First-principles data

formula & theory & remark & result \\
\hline
TiO$_2$(101) (I4$_1$/amd) contacted by marcasite-type NiSb$_2$(010) & r2SCAN+rVV10 with HSE06 band edges & this method failed a lab check: a barrier's change between two metals on one substrate & E$_c$ − E$_F$ at the interface 0.53 eV; E$_F$ − E$_v$ at the interface 3.06 eV \\
α2-Ti$_3$Al(10-10) deposited on triclinic HfZrO$_4$(110) [baddeleyite (110)] & r2SCAN+rVV10 & - & shortest interatomic distance across the interface 2.04 Å; potential step due to the interface dipole 0.76 eV \\
In$_{0.5}$Al$_{0.3125}$Ga$_{0.1875}$As/In$_{0.3125}$Ga$_{0.6875}$As$_{0.9375}$Sb$_{0.0625}$ heterostructure, (110) orientation, at the in-plane lattice constant of InP & HSE06+SOC & - & barrier height for electrons going from In$_{0.5}$Al$_{0.3125}$Ga$_{0.1875}$As to In$_{0.3125}$Ga$_{0.6875}$As$_{0.9375}$Sb$_{0.0625}$ -0.292 eV; barrier height for holes going from In$_{0.5}$Al$_{0.3125}$Ga$_{0.1875}$As to In$_{0.3125}$Ga$_{0.6875}$As$_{0.9375}$Sb$_{0.0625}$ -0.297 eV; calculated band gap E$_g$ of In$_{0.5}$Al$_{0.3125}$Ga$_{0.1875}$As 1.105 eV; calculated band gap E$_g$ of In$_{0.3125}$Ga$_{0.6875}$As$_{0.9375}$Sb$_{0.0625}$ 0.516 eV \\
LaInO$_3$(100)–Cr(110) interface & r2SCAN+rVV10 & this method failed a lab check: a work of adhesion's change between two substrates & interfacial work of separation 2.89 J m⁻²; work of adhesion W$_{ad}$ (at most 2γ_metal) 2.89 J m⁻²; wetting angle θ 94 degrees \\